First-principles data

Calculations on tetragonal Ga<sub>2</sub>Ni<sub>9</sub>W [P4/mmm] with r²SCAN yield a reflectivity at 450 nm of 59 %, a reflectivity at 550 nm of 61 %, a reflectivity at 633 nm of 66 % and a reflectivity at 650 nm of 66 %. With r²SCAN+rVV10, we obtain for monoclinic ULiI<sub>4</sub>Br<sub>2</sub> [C2/m] a Li-site V<sub>zz</sub> of -0.034 ×10²¹ V/m², a (V<sub>xx</sub> − V<sub>yy</sub>)/V<sub>zz</sub> at the Li site of 0.31, a Li quadrupolar coupling constant C<sub>Q</sub> (absolute value) of 0.033 MHz, a Li NQR frequency ν<sub>NQR</sub> (highest line) of 0.017 MHz, an I-site V<sub>zz</sub> of 16.1 ×10²¹ V/m² and a (V<sub>xx</sub> − V<sub>yy</sub>)/V<sub>zz</sub> at the I site of 0.70.